DFT results

r2SCAN predicts that Sc4RuAu3 in P4/mmm has a volume of 18.6 Å³/atom. r²SCAN+rVV10 gives TaI4 in P-1 a volume of 38.5 Å³/atom. r²SCAN+rVV10 predicts that BaSrSb2As2 in Pm has a volume of 30.4 Å³/atom. r2SCAN gives TiPt6Sb in P4/mmm a volume of 15.9 Å³/atom.